DFT results

formula, space group, theory, remark, result
AuPdZrSc, F-43m, r²SCAN, -, "optical dielectric constant (real part, 633 nm) -5.0; imaginary permittivity ε″ at 633 nm 7.3"
ScLaBa3S6, R-3c, r2SCAN+rVV10, -, pressure derivative of the band gap -15.7 meV/GPa; calculated volumetric deformation potential of the energy gap 0.84 eV; calculated V(∂Eg^dir/∂V) 1.03 eV; bulk modulus (K) 53.5 GPa
Al7CuLaCa, P4mm, r²SCAN, -, imaginary dielectric function ε2 (interband only) at 3 eV 17; imaginary dielectric function ε2 (interband only) at 5 eV 6.0
Zn2Fe, Cmcm, r2SCAN + SOC, -, magnetization due to electron spin 0.76 T
MgLa2Sb2, P4/mbm, r2SCAN+rVV10, -, g(EF) 0.14 per eV per atom
ZnMn8Ta3, P3m1, r²SCAN, "metallic, and in good metals electrons carry most of the heat", B/G ratio 1.11; speed of longitudinal sound waves 4.65 km s⁻¹; transverse sound velocity 2.98 km s⁻¹; Debye sound velocity vD 3.27 km s⁻¹; Debye temperature 405 K; amorphous limit of the lattice thermal conductivity 1.0 W/m·K
RbCu2HfCl8, P-1, r2SCAN+rVV10, -, energy above the ground-state hull 40 meV/atom; E_coh per atom 3.80 eV atom⁻¹; ρ 3.55 g/cc; spin-orbit-corrected formation energy per atom -1.608 eV atom⁻¹
Ca2Pt6GaB, R-3m, r²SCAN, -, unscreened free-carrier plasma energy ħω_p 4.17 eV; unscreened plasma energy (minimum over polarisation directions) 4.08 eV; absorptance averaged over the solar spectrum in the opaque limit 44 %; visible transmittance T_vis at a film thickness of 10 nm 23 %; bandwidth of hyperbolic dispersion 0.00 eV; interband ε2 averaged over 800–2500 nm 24
TiCr2MnO6, R3, r2SCAN+U, -, conduction-band effective mass 5.70 m₀
Pu2Br5, P2_1/m, HSE06, -, calculated direct gap Eg^dir 0.15 eV
MgInSn2, P4/mmm, r²SCAN, -, imaginary dielectric function ε2 (interband only) at 0.5 eV 95; imaginary dielectric function ε2 (interband only) at 0.75 eV 55; imaginary dielectric function ε2 (interband only) at 1 eV 72; imaginary dielectric function ε2 (interband only) at 1.25 eV 42; imaginary dielectric function ε2 (interband only) at 1.5 eV 26; imaginary dielectric function ε2 (interband only) at 2 eV 20
Ga2ZnPdCa, I-4m2, r²SCAN, -, interband ε2 averaged over 800–2500 nm 27
Sc2MgIr4Al, P4/mmm, r²SCAN, -, CIELAB lightness L* 80; a* coordinate in CIELAB color space 1; colour coordinate b* 17; C* 17
AuPd2Si4, R-3m, r²SCAN, -, g(EF) 0.27 per eV per atom
MoNa2RbO4, I-42m, r2SCAN+U, -, Rb 4p orbital occupancy per atom 5.9; Rb 4p-band center vs. VBM (occupied states) -11.99 eV; Mo 4d orbital occupancy per atom 3.7; Mo 4d-band center vs. VBM (occupied states) -5.62 eV; O 2p orbital occupancy per atom 5.0; O 2p-band center vs. VBM (occupied states) -4.52 eV
WTlOCl4, C2/m, r2SCAN+U+rVV10, -, energy above the ground-state hull 0.0 meV/atom; ρ 5.56 g/cc
AgHf2N, Cmcm, r²SCAN, -, average Bader charge of Hf 1.54 e; average Bader charge of Ag -1.06 e; average Bader charge of N -2.03 e
AuCu4Mn, Cmmm, r²SCAN, -, distance between nearest copper atoms 2.50 angstrom; minimum Mn–Au interatomic distance 2.68 angstrom
AgRbCs2Cl5, Cmc2_1, r2SCAN+rVV10, -, enthalpy of formation -1.75 eV atom⁻¹
AlRhY, Pnma, r²SCAN, -, reflectance dip wavelength 610 nm; minimum reflectance of the dip 50 %
Ru3YSi2, P6/mmm, r²SCAN, -, resistivity–mean free path product along the worst axis 23.0 ×10⁻¹⁶ Ω m²; current spin polarization 3 %
InZn4Ba2Si3, P-4m2, r²SCAN, -, minimum Zn–Si interatomic distance 2.52 angstrom; minimum Zn–In interatomic distance 2.72 angstrom; minimum Ba–Si interatomic distance 3.38 angstrom
RhFe15, Pm-3m, r²SCAN, -, magnetic moment per atom 2.57 μB/atom
Cu2Ca3Ge3, Cmcm, r²SCAN, -, intraband plasma frequency 3.29 eV; rms electron group velocity at EF 4.81 ×10⁵ m/s; electrical resistivity times electron MFP 22.8 ×10⁻¹⁶ Ω m²; lowest Drude plasma frequency 2.47 eV; highest plasma frequency ωp in any direction 4.25 eV; ρλ along the most favorable axis 14.0 ×10⁻¹⁶ Ω m²